- P42/nmc tetragonal HfO₂:(La,H), La on 3.12% of cation sites, H on 1.56% of anion sites, stress-free, Hf₃₁LaO₆₃H SQS supercell, one configuration: PBEsol (remark: the same calculation in r2SCAN+rVV10 missed its lab check) energy relative to the polar o-phase (Pca2_1) 75.3 meV per formula unit
- antipolar orthorhombic (Pbca) ZrO2 with V on 12.5% of the cation sites and N on 6.25% of the anion sites, stress-free, one quasi-random Zr28V4O60N4 cell: LDA (remark: not checked against measurements; the polar phase is strongly distorted; a more distorted form of the stress-free polar phase is lower) energy relative to the polar o-phase (Pca2_1) 11.5 meV per formula unit
- La-doped m-Hf₀.₂₅Zr₀.₇₅O₂ (P21/c), 12.5 cat% La, with 3.12% compensating O vacancies, stress-free, Zr₂₁Hf₇La₄O₆₂ SQS supercell, one configuration: PBEsol (remark: not checked against measurements; the polar phase is strongly distorted) energy relative to the polar o-phase (Pca2_1) -9.0 meV per formula unit